According to PBEsol on r2SCAN geometries, the Pt_Al defect in AlTi2N (P63/mmc, no. 194) (remark: not checked against measurements) has a solution energy (against bulk Pt and bulk Al) of -0.70 eV. At the optB86b-vdW on r2SCAN geometries level, the W_Al defect in Al3Ru2 (I4/mmm, no. 139) (the lowest of the inequivalent sites) (remark: not checked against measurements) shows a solution energy (against bulk W and bulk Al) of 0.96 eV. At the optB86b-vdW on r2SCAN geometries level, Nb on Al's site in RuAl (Pm-3m) (rich limits set by the pure elements or spontaneous vacancies, ignoring other compounds) (remark: not checked against measurements) shows a solution energy (Ru-rich, Nb from bulk Nb) of -1.40 eV and a solution energy (Al-rich, Nb from bulk Nb) of -0.14 eV. At the RPBE on r2SCAN geometries level, Ir on N's site in Nb2N (P-31m) (the lowest of the inequivalent sites, rich limits set by the pure elements or spontaneous vacancies, ignoring other compounds) (remark: not checked against measurements) shows a solution energy (Nb-rich, Ir from bulk Ir) of 3.45 eV and a solution energy (N-rich, Ir from bulk Ir) of 5.89 eV. At the PBEsol on r2SCAN geometries level, the Ru_Nb defect in Al3Nb (I4/mmm, no. 139) (remark: not checked against measurements) shows a solution energy (against bulk Ru and bulk Nb) of 0.64 eV. At the PBEsol on r2SCAN geometries level, K on Si's site in TaSi2 (P6222) (rich limits set by the pure elements or spontaneous vacancies, ignoring other compounds) (remark: not checked against measurements) shows a solution energy (Ta-rich, K from bulk K) of 5.77 eV and a solution energy (Si-rich, K from bulk K) of 6.64 eV. At the optB86b-vdW on r2SCAN geometries level, the Be_Mo defect in Mo3Si (Pm-3n, no. 223) (rich limits set by the pure elements or spontaneous vacancies, ignoring other compounds) (remark: not checked against measurements) shows a solution energy (Mo-rich, Be from bulk Be) of 1.42 eV and a solution energy (Si-rich, Be from bulk Be) of 1.02 eV. At the r2SCAN+rVV10 on rescaled r2SCAN geometries level, P trapped at a vacancy of Si in TiSi2 (Cmcm) (the lowest of the inequivalent Si sites, P next to 2 Si and 6 Ti, including the vacancy's formation, P taken from P2 gas, removed Si referred to the pure element) (remark: not checked against measurements) shows a solution energy (without zero-point energy) of -1.20 eV and a solution energy (with zero-point energy from r2SCAN) of -1.17 eV. According to RPBE on r2SCAN geometries, magnesium interstitial in amorphous Ru46W28N26 (relaxed from the largest voids, mean over sites) (remark: not checked against measurements; a learned potential made the glass; the glass settled further at some sites) has a solution energy (against bulk Mg) of -0.33 eV. According to r2SCAN+rVV10 on r2SCAN geometries, an extra Ag atom in amorphous Ta2O5 (charge +2, Fermi level at mid-gap, mean over cells' lowest sites) (remark: not checked against measurements; a learned potential made the glass) has a solution energy (against bulk Ag) of 1.36 eV and a solution energy (against a free Ag atom) of -1.81 eV. At the rev-vdW-DF2 on r2SCAN+rVV10 geometries level, one N2 molecule in amorphous GeSe2 (at one cell's lowest site, centred 3.5 Å from the nearest atom of the undisturbed glass, closest contact N to Se 3.53 Å) (remark: not checked against measurements; a learned potential made the glass) shows a solution energy (from the free gas, negative if bound) of -0.24 eV. According to RPBE on r2SCAN geometries, Ir on C's site in TaC (Fm-3m) (remark: not checked against measurements) has a solution energy (against bulk Ir and diamond) of 4.82 eV.